Calculated properties

[PBEsol] monoclinic GeSi2 (Cm, monoclinic), B_Si (site 8 of 8), site fraction 1/16: lattice constant a = 20.08 Å, lattice constant b = 3.845 Å, lattice constant c = 6.662 Å, mean distance from the doped site to its 4 nearest neighbours = 2.104 Å, change in volume per atom = -3.716 %
[PBEsol] tetragonal YSc2GaN4 (I4/mmm, tetragonal): lattice constant a = 4.601 Å, lattice constant c = 8.824 Å, density = 5.414 g/cm³, mean distance to the nearest neighbour = 2.173 Å, mean distance from Ga to its 6 nearest neighbours = 2.229 Å
[PBEsol] tetragonal IrCo2NiAl4 (P4/mmm, tetragonal), Zn_Ni, site fraction 1/4: lattice constant a = 2.902 Å, lattice constant c = 11.51 Å, mean distance from the doped site to its 14 nearest neighbours = 2.693 Å, change in volume per atom = 1.278 %
[PBEsol] Si5C2Ge3 (Cm): lattice constant a = 6.142 Å, lattice constant b = 3.548 Å, lattice constant c = 15.24 Å
[PBE] orthorhombic NaCuSe (Cmme, orthorhombic), ε_biaxial = +0.8%, strain plane (110): lattice constant a = 5.760 Å, lattice constant b = 5.853 Å, lattice constant c = 6.953 Å
[r²SCAN] AgGaTe2 (I-42d), Zn substituting for Ga, 1 in 8: lattice constant a = 6.357 Å, lattice constant c = 12.12 Å, mean distance from the doped site to its 4 nearest neighbours = 2.637 Å, change in volume per atom = -0.498 %
[r²SCAN] orthorhombic ordered Ge0.25Si0.75 (Pmma, orthorhombic), Ga_Si (site 3 of 3), site fraction 1/24: lattice constant a = 3.897 Å, lattice constant b = 3.868 Å, lattice constant c = 11.03 Å, mean distance from the doped site to its 4 nearest neighbours = 2.400 Å, change in volume per atom = 0.487 %
[PBE+D3(BJ)] trigonal ordered W0.5Mo0.5Se1.75Te0.25 (P3m1, trigonal), Bi_Mo (next to 6 Se), site fraction 1/6: lattice constant a = 3.367 Å, lattice constant c = 25.66 Å, mean distance from the doped site to its 6 nearest neighbours = 2.827 Å, change in volume per atom = 3.312 %